DFT results

When molybdenum diarsenide (MoAs2) [Cmc21] is calculated with r2SCAN, the density of states within about 0.4 eV of the Fermi level is 0.230 states/eV per atom.

We ran r2SCAN on the (110) facet of GaAlGe [F-43m] (slab thickness = 4.4 Å) and found that its work function is 4.37 eV.

We ran PET-OMat-S (machine-learned potential) on the (010) facet of La3Au4Sn2 [C2/m] (slab thickness = 7.0 Å) and found that its surface energy is 0.92 J/m².

We ran PET-OMAD-S (machine-learned potential) on neutral V_Zn in Ti6ZnSn [Pm-3] (32-atom supercell, referenced to the pure elements) and found that its defect formation energy is 2.99 eV.

We ran r2SCAN on Ga6Al2P4SbAs3 [Cm] and found that its mean electron mass is 0.12 electron masses.

When LaIrRhO6 [P312] is calculated with HSE06 (remark: not the ground state; doubtful: it includes the strain energy of another functional's geometry), the energy of formation is -1.55 eV per atom.

We ran PBEsol on Y3Cu9ZnGa5 [R32] (middle pair) and found that its density of states within about 0.4 eV of the Fermi level is 0.478 states/eV per atom and its interaction energy of the pair (negative for attraction) is -0.009 eV.

When neutral Hf_i in HfAuAl [F-43m] (48-atom simulation cell) is calculated with LC-ωPBE (remark: doubtful: the k-mesh, or the interpolation on it, may be too coarse), the theoretical widest gap near the Fermi level is 2.954 eV and the theoretical gap between filled and empty levels is 2.954 eV.

We ran HSEsol on W_V in Rb2AgVSe4 [Fddd] (1/4 substitution) and found that its theoretical gap between filled and empty levels is 1.290 eV, its net spin moment of the cell is 1 μB and its largest spin moment on one atom is 1.064 μB.

We ran HSE06 on a (11-20)-oriented film of Ca2SF2 (ca. 10 Å thick, in the ordered crystal's own setting, outermost Ca sites occupied by Sr) and found that its ionization potential is 4.62 eV.

We ran r2SCAN on Zn_Rh in MnRhCoGe [F-43m] (1/8 substitution) and found that its density of states within about 0.4 eV of the Fermi level is 0.303 states/eV per atom, its spin polarisation near the Fermi level is 33.14 %, its net spin moment of the cell is 42.84 μB and its largest spin moment on one atom is 3.684 μB.

When Al3Ga2N3As2 [C2] is calculated with PBEsol (remark: doubtful), the static permittivity is 13.8.

We ran r2SCAN+D3(BJ)-ATM on the (001) facet of YZr4N4 [I4/m] (slab thickness = 9.1 Å) and found that its work function is 2.40 eV.

When the (10-10) facet of Mg3TiRh4 [R-3m] (slab thickness = 5.0 Å) is calculated with r2SCAN, the surface energy is 2.06 J/m².

We ran r2SCAN on Pb_As (site 4 of 6) in BaAs2 [Pc] (1/24 substitution) and found that its substitution energy is 0.98 eV.

When a 2D slab of ScBi2SbTe6 [Pm] (N = 2 layers) is calculated with HSE06+D3, the mean distance to the nearest neighbour is 2.950 Å, the height between the outermost atoms is 17.84 Å and the mean spacing of the layers is 10.48 Å.